compound; space group; system; functional; remark; result; measured
CV3; Pmmn, #59; -; PET-OMAD-S (machine-learned potential); without LO-TO splitting; highest-frequency Γ mode without LO–TO splitting 776 cm^-1; -
Ba6O8Zr; Fm-3m, #225; -; GW (G₀W₀@HSE06); -; calculated direct band gap 4.345 eV; -
AgCrZr2; P4/mmm, #123; -; r2SCAN meta-GGA; -; atomic volume 18.5 Å^3/atom; -
Al2Co2IrMn2Pd; Imma, #74; -; PBEsol+DMFT; -; "max. long-lived d moment (PM state) 3.606 μB; largest instantaneous d-shell magnetic moment 3.756 μB"; -
InMnPd6; P4/mmm, #123; -; MS2; -; "mean density of states in a window of roughly ±0.2 eV centred on EF 0.770 states/eV per atom; electron spin polarization in an energy window around EF -16.08 %; largest atomic spin magnetic moment 3.996 μB"; -
CaLaAgSe3; P21/m; -; HSE06 hybrid DFT; -; "calculated direct band gap 1.656 eV; median energy of optical transitions 5.742 eV"; -
Hg4SnSe5; R-3m; on the lattice of Pb4SnSe5; GGA-PBEsol; doubtful; mean density of states in a window of roughly ±0.2 eV centred on EF 0.325 states/eV per atom; -
BiNbO6Sr2; C2/m, #12; lattice fixed to that of Ba2BiNbO6; MACE-MPA-0 (machine-learned potential); -; "Voigt–Reuss–Hill shear modulus 36.65 GPa; E_VRH 97.69 GPa; νH 0.333; aggregate compressional wave velocity VP 5.024 km/s; transverse sound velocity vt of the polycrystalline aggregate 2.514 km/s; Debye temperature derived from elastic moduli 330.4 K"; -
SSc3; Cmcm, #63; -; GGA-PBEsol; -; atomic volume 19.3 Å^3/atom; -
HfS6SnV; P3m1, #156; magnetic moments reversed on every other (10-10) plane; HSE06+D3(BJ); -; largest atomic spin magnetic moment 1.074 μB; -
TiPtO4; Imm2; -; HSE06+D3(BJ); doubtful; calculated direct band gap 1.595 eV; -
Ag3AsS4; Pmn21; -; HSE06 hybrid DFT; -; longest As bond length in the first coordination shell 2.189 angstrom; -
NbNiPt; Pma2, #28; -; GGA-PBEsol; -; "mean density of states in a window of roughly ±0.4 eV centred on EF 1.217 states/eV per atom; electron spin polarization in an energy window around EF -0.20 %; largest atomic spin magnetic moment 0.114 μB"; -
Ba3MoS6; C2/m, #12; -; GGA-PBEsol; -; atomic volume 26.8 Å^3/atom; -
ClCsO2; Cmcm, #63; ε_biax = +3% in the (100) plane, all other strains zero; HSE06+BSE; -; Eb (lowest direct exciton) 3.436 eV; -
zinc aluminate spinel; -; uniaxial strain ∥ [110]: -1%; DD-r²SCANH; -; calculated direct band gap 7.522 eV; -
NbO8VY2; I-4m2, #119; biaxially strained by +1% in the (110) plane; DD-RSH-CAM; -; calculated direct band gap 6.561 eV; -
Ag2GeSiTe4; Aem2, #39; -; OFR2; doubtful: it includes the strain energy of another functional's geometry; relative energy E_rel (reference: Fmm2 ordering) 42.92 meV/atom; -
O2Rb5RhSe; P4/mmm, #123; -; r²SCAN+SOC; -; "largest atomic spin magnetic moment 1.396 μB; maximum absolute site-resolved orbital moment m_orb 0.020 μB"; -
AlAu2InTi2; P-4m2, #115; -; r2SCAN meta-GGA; -; bulk elastic modulus 124 GPa; -
BeHg3S4; P-43m, #215; -; rSCAN; -; electron effective mass m* 0.12 m_0; -
CaGe2IrMn; I-4m2, #119; -; DFT-LDA; without LO-TO splitting; highest-frequency Γ mode without LO–TO splitting 271 cm^-1; -
S4Se2V3; P3m1, #156; -; rVV10; -; atomic volume 19.3 Å^3/atom; -
AlGaOSc6; P4/nmm, #129; -; HSE06 hybrid DFT; doubtful: it includes the strain energy of another functional's geometry; formation enthalpy -0.96 eV per atom; -
Cd2Mn2SSe3; P1, #1; uniaxial strain ∥ [001]: +2.4%; LDA+U; -; largest atomic spin magnetic moment 4.301 μB; -
c-boron nitride; -; strained +1.2% in shear between [110] and [001]; PET-OMAD-S+D3(BJ) (machine-learned potential); -; "E_strain 1.019 meV/atom; shear stress τ 4.841 GPa"; -
Ta3W2Mo; Cmmm; -; GGA-PBEsol; -; mean density of states in a window of roughly ±0.4 eV centred on EF 0.743 states/eV per atom; -
FePt3; I4/mmm, #139; -; r2SCAN meta-GGA; not the ground state; net magnetization 0.00 μB per atom; FePt3 (disordered, Fm-3m): saturation moment per atom = 1 μB (disordered by plastic deformation, 24.9 at.% Fe)
Pb5S2SeTe2; R-3m, #166; -; BLYP; doubtful: it includes the strain energy of another functional's geometry; formation enthalpy -0.54 eV per atom; -
Mg3STe2; Imm2; -; r2SCAN meta-GGA; without LO-TO splitting; highest-frequency Γ mode without LO–TO splitting 328 cm^-1; -
C2Hf3N; P-3m1, #164; -; HSE06 hybrid DFT; -; frequency of the lowest Γ-point optical mode (negative values denote imaginary frequencies) 103.2 cm^-1; -
C3H6Cl6Si3; P-1, #2; at p = 0.5 GPa; HSE06+D3(BJ); -; frequency of the lowest Γ-point optical mode (negative values denote imaginary frequencies) 42.59 cm^-1; -